DFT results

crystal, space group, method, theoretical E_gap [eV]
MoAl, "Fd-3m, No. 227", HSEsol, 0.00